Relaxed structures from a DFT study of an ordered monolayer of the carboxylic acid C12H24O3 (R-COOH → RCOO* + H*, R = 11-hydroxyundecyl, H* on a surface anion) on bare anatase TiO2(101)

They can include metastable forms, forms that only their symmetry keeps from distorting, and reference structures, such as a clean host or a free molecule. Many lattices were held, and may come from another functional. Learned potentials proposed many of the starting structures, and made any amorphous part.

A slab (12 C, 24 H, 35 O and 16 Ti atoms), relaxed in rev-vdW-DF2 with the first 12 atoms held:
87
Lattice="1.8875 5.1237 0 -7.5501 0 0 0 0 48" pbc="T T F"
O -3.777 1.525 1
O -0.002 1.525 1
O -5.664 3.627 1.66
O -1.889 3.627 1.66
Ti -3.776 3.12 1.878
Ti -0.001 3.12 1.878
Ti -3.777 0.345 2.408
Ti -0.002 0.345 2.408
O -3.777 5.083 2.402
O -0.002 5.083 2.402
O -3.776 2.171 3.378
O -0.001 2.171 3.378
O -5.663 5.037 4.471
O -1.89 5.032 4.484
Ti -3.774 1.634 5.329
Ti -0.006 1.67 5.329
O -5.663 2.068 5.392
O -1.891 2.066 5.398
O -3.777 3.567 5.985
O -0.001 3.564 5.974
Ti -5.657 3.942 6.029
Ti -1.895 3.931 6.092
O -3.774 0.623 6.896
O -0.009 0.629 6.886
O -5.674 3.546 8.013
O -1.875 3.531 8.048
Ti -3.772 0.17 8.845
Ti -0.017 0.243 8.823
O -5.666 0.605 8.917
O -1.893 0.59 8.957
O -3.774 2.096 9.501
O -0.003 2.085 9.543
Ti -5.647 2.481 9.543
Ti -1.904 2.458 9.721
O -5.664 4.279 10.414
O -1.915 4.274 10.443
O -5.604 2.074 11.522
O -1.923 2.042 11.62
Ti -5.729 3.996 12.344
Ti -1.903 3.854 12.437
O -0.019 4.289 12.446
O -3.791 4.299 12.476
Ti -5.642 1.092 12.996
O 0.016 0.632 13.16
O -3.816 0.629 13.266
Ti -1.921 1.098 13.385
O -5.763 2.752 13.954
O -1.892 2.817 13.975
H -6.346 3.04 14.814
O -1.839 0.256 15.122
O 0.364 3.316 15.937
C -0.258 4.406 15.93
H -2.73 3.169 16.15
H -3.806 0.455 16.53
C -1.383 4.686 16.894
C -2.359 3.528 17.125
H -4.97 2.533 17.258
H -4.028 4.844 17.521
H -1.827 2.678 17.588
H -0.912 4.98 17.854
C -3.534 3.973 17.996
C -4.575 2.88 18.232
H 0.354 1.924 18.389
H 1.327 4.217 18.626
H -4.089 2.004 18.703
H -3.158 4.337 18.973
C -5.739 3.345 19.107
C 0.768 2.257 19.361
H -1.834 1.297 19.541
H -6.296 1.371 19.811
H -0.866 3.602 19.837
H -5.342 3.718 20.073
C -0.375 2.71 20.272
C -1.424 1.625 20.517
H -4.023 0.678 20.602
H -0.933 0.732 20.95
H -3.043 2.985 20.998
H 0.041 3.046 21.244
C -2.577 2.073 21.417
C -3.643 0.99 21.593
H -5.269 2.36 21.983
H -3.203 0.088 22.056
C -4.822 1.45 22.429
H -2.181 2.372 22.407
O -5.789 0.378 22.466
H -6.584 0.696 22.931
H -4.489 1.706 23.454

A slab (12 C, 24 H, 35 O and 16 Ti atoms), relaxed in rev-vdW-DF2 with the first 12 atoms held:
87
Lattice="1.8875 5.1237 0 -7.5501 0 0 0 0 48" pbc="T T F"
O -3.777 1.525 1
O -0.002 1.525 1
O -5.664 3.627 1.66
O -1.889 3.627 1.66
Ti -3.776 3.12 1.878
Ti -0.001 3.12 1.878
Ti -3.777 0.345 2.408
Ti -0.002 0.345 2.408
O -3.777 5.083 2.402
O -0.002 5.083 2.402
O -3.776 2.171 3.378
O -0.001 2.171 3.378
O -5.668 5.034 4.487
O -1.886 5.037 4.48
Ti 0.001 1.648 5.335
Ti -3.785 1.664 5.312
O -5.666 2.072 5.398
O -1.892 2.077 5.389
O -3.781 3.571 5.975
O -0.001 3.566 6.002
Ti -5.667 3.946 6.086
Ti -1.89 3.928 6.064
O -3.781 0.643 6.886
O -0.01 0.632 6.894
O -1.92 3.556 8.029
O -5.635 3.561 8.066
Ti -3.802 0.266 8.785
Ti 0.003 0.221 8.864
O -5.669 0.646 8.944
O -1.901 0.63 8.929
O -0.003 2.133 9.486
O -3.785 2.099 9.611
Ti -1.881 2.473 9.625
Ti -5.675 2.522 9.701
O -1.918 4.31 10.375
O -5.685 4.339 10.458
O -5.806 2.15 11.632
O -1.742 2.158 11.601
Ti -1.95 4.072 12.24
Ti -5.684 3.948 12.502
O -3.81 4.353 12.486
O -0.03 4.374 12.556
O -3.798 0.824 12.717
Ti -1.923 1.111 13.16
Ti -5.669 1.183 13.268
O -0.023 0.702 13.357
O -5.624 2.869 14.002
O -2.046 2.964 13.954
H -2.852 3.096 14.495
O -4.885 0.446 15.049
O -2.617 0.606 15.041
C -3.723 0.169 15.516
H -0.19 3.235 15.767
H -2.718 3.802 16.718
C -1.78 4.378 16.716
H -5.309 2.872 16.804
C -0.542 3.467 16.786
H -0.857 2.503 17.228
H 0.976 4.97 17.158
C 0.605 4.035 17.62
H -1.831 5.027 17.613
C -5.791 3.044 17.786
H -6.202 2.061 18.096
H -3.159 2.201 18.136
H -4.299 4.452 18.481
H 0.219 4.31 18.622
C -4.756 3.5 18.816
C -3.661 2.468 19.088
H -1.026 1.678 19.331
H -4.121 1.536 19.467
H -5.274 3.736 19.766
H -2.171 3.896 19.757
C -2.608 2.935 20.093
H -6.35 1.263 20.343
C -1.494 1.913 20.306
H -1.938 0.969 20.675
H -0.029 3.368 20.956
H -3.102 3.138 21.064
C -0.406 2.377 21.277
C -6.784 1.396 21.351
H -7.155 0.401 21.667
H -5.343 2.861 22.03
O -4.5 1.029 22.222
C -5.682 1.846 22.299
H -0.845 2.521 22.282
H -4.759 0.098 22.363
H -6.059 1.889 23.34

A slab (12 C, 24 H, 35 O and 16 Ti atoms), relaxed in rev-vdW-DF2 with the first 12 atoms held:
87
Lattice="1.8875 5.1237 0 -7.5501 0 0 0 0 48" pbc="T T F"
O -3.777 1.525 1
O -0.002 1.525 1
O -5.664 3.627 1.66
O -1.889 3.627 1.66
Ti -3.776 3.12 1.878
Ti -0.001 3.12 1.878
Ti -3.777 0.345 2.408
Ti -0.002 0.345 2.408
O -3.777 5.083 2.402
O -0.002 5.083 2.402
O -3.776 2.171 3.378
O -0.001 2.171 3.378
O -5.664 5.036 4.468
O -1.892 5.032 4.48
Ti -3.778 1.648 5.335
Ti -0.005 1.663 5.336
O -5.664 2.068 5.391
O -1.892 2.067 5.394
O -3.777 3.566 5.982
O -0.004 3.565 5.974
Ti -5.663 3.948 6.032
Ti -1.893 3.939 6.064
O -3.773 0.615 6.893
O -0.01 0.624 6.883
O -5.672 3.536 8.004
O -1.885 3.521 8.044
Ti -3.776 0.183 8.852
Ti -0.008 0.214 8.851
O -5.664 0.593 8.912
O -1.895 0.586 8.943
O -3.776 2.083 9.508
O -0.007 2.078 9.53
Ti -5.661 2.487 9.55
Ti -1.899 2.466 9.649
O -5.666 4.26 10.407
O -1.896 4.254 10.442
O -5.635 2.041 11.498
O -1.915 2.015 11.615
Ti -5.668 3.9 12.426
Ti -1.896 3.875 12.438
O -3.774 4.258 12.459
O -0.011 4.28 12.47
Ti -5.659 1.118 13.02
O 0.024 0.614 13.171
Ti -1.901 1.071 13.233
O -3.802 0.588 13.269
O -5.681 2.734 13.894
O -1.894 2.778 13.988
O -1.715 0.214 15.177
H -1.127 3.245 15.218
H -6.445 0.277 15.682
C 0.374 4.344 15.908
O -0.459 3.333 16.007
H -5.527 3.21 16.456
C -6.784 0.141 16.727
H -4.065 1.014 16.749
C -5.96 4.176 16.772
H 0.342 1.111 17.035
H -3.273 3.928 17.236
C -3.715 4.87 17.617
C -4.506 0.802 17.744
H 1.235 4.015 17.807
H -1.843 1.667 17.94
H -4.953 1.751 18.095
H -1.067 4.559 18.375
H -4.096 4.635 18.631
C -3.406 0.383 18.722
C -2.317 1.441 18.915
H 0.318 2.272 19.099
H -2.777 2.387 19.257
H -0.786 0.069 19.611
H -3.869 0.147 19.701
C -1.24 1.029 19.921
C -0.136 2.073 20.09
H -5.044 2.875 20.144
H -0.585 3.031 20.415
H -6.161 0.683 20.762
H -1.713 0.829 20.904
C -6.583 1.66 21.067
C -5.461 2.696 21.153
H -5.86 3.665 21.504
H -3.919 1.296 21.733
O -3.303 3.291 22.001
H 0.531 1.496 22.072
C -4.324 2.272 22.063
H -2.534 2.993 22.52
H -4.687 2.154 23.103
